Simulation summary

La substituting for Ca in CaMnF6 (space group P312) (1 in 6) was studied in r²SCAN, where its substitution energy equals -1.5 eV. Within r2SCAN+SOC, As substituting for V in L10 VIr (space group P4/mmm) (1 in 16) (remark: doubtful: it includes the strain energy of another functional's geometry) is found to have a substitution energy of 1.2 eV. Within HSE06, Fe at the Ge position (Fe_Ge) (site 1 of 2) in YGe2NbO8 (space group I-4m2, no. 119) (1 in every 6 substituted) (remark: doubtful: it includes the strain energy of another functional's geometry) is found to have a substitution energy of 2.7 eV. A film with its surfaces parallel to the (010) planes of Sc3Sb2Te (roughly 12 Å in thickness, a {110} face of the cubic parent, outermost antimony substituted with arsenic) was studied in HSE03, where its density of states within about 0.2 eV of the Fermi level equals 0.654 states/eV per atom. Within SevenNet-l3i5 (machine-learned potential), Au6CuSn12 (space group R-3) (remark: without LO-TO splitting) is found to have a highest zone-center phonon frequency of 152 cm⁻¹. Within PET-MAD-S 1.6 (machine-learned potential), NaCsPo (space group P4/nmm, no. 129) is found to have a lowest optical phonon at the zone centre (negative if imaginary) of 39.22 cm⁻¹. Within AM05, Pt at the Cu position (Pt_Cu) in stannite HgCu2GeS4 (1 in every 8 substituted) is found to have a theoretical gap between filled and empty levels of 0.000 eV. Al3Fe4 (space group I4/mmm, no. 139) was studied in PBEsol, where its lowest optical phonon at the zone centre (negative if imaginary) equals 132.0 cm⁻¹.